We ran r2SCAN+rVV10//rev-vdW-DF2 on (CH3)2NNH2* → N(CH3)2* + NH2* on Ru(0001) precovered with 9.8 O atoms/nm² (surface cell area 1.02 nm²) (remark: the same calculation in rev-vdW-DF2 missed its lab check on clean surfaces' barriers; any barrier to entering the layer is left out) and found that its energy of the transition state relative to the gas-phase reactant is -1.52 eV.

We ran optB88-vdW//rev-vdW-DF2 on CH3CH(CH3)OH* → CH3CH(CH2)OH* + H* on Ir(111) already carrying 2.9 × 10¹⁴ CH2CHCH2/cm² (surface cell area 1.03 nm²) (remark: the same calculation in rev-vdW-DF2 missed its lab check on clean surfaces' barriers; the layer rearranges into a higher form than its reference, and a lower one may exist; any barrier to entering the layer is left out) and found that its energy of the transition state relative to the gas-phase reactant is 0.39 eV.

When the elementary step NH3(ad) → NH2(ad) + H(ad) on acac-modified Mo(110) (ligand density 2.3 nm⁻²) (1.75 nm² cell, acac: acetylacetonate) is calculated with RPBE//rev-vdW-DF2 (remark: the layer has a lower arrangement that the search missed; any barrier to entering the layer is left out), the energy of the transition state relative to the gas-phase reactant is 0.54 eV.